1. Tl3Cs2Sb (space group C2/c, monoclinic): r²SCAN calculated Eg (with SOC) 0.00 eV